{"compound": "HfWN2", "space_group": "P-3m1", "method": "PBE", "energy of formation [eV/atom]": -0.75}
{"compound": "Pd2NiPtGe4", "space_group": "Pm", "system": "biaxially strained by +3% in the (100) plane, cell otherwise fixed", "method": "PBEsol", "density of states within about 0.2 eV of the Fermi level [states/eV per atom]": 0.334, "energy relative to the unstrained cell [meV/atom]": 25.23, "mean in-plane stress, positive in tension [GPa]": 8.009}
{"compound": "AlB3As4", "space_group": "Imm2", "method": "PBE+rVV10L", "calculated band gap [eV]": 0.00}
{"compound": "GeF4", "space_group": "I4/mmm", "system": "at p = 2 GPa", "method": "RPBE+D3", "calculated band gap [eV]": 4.05}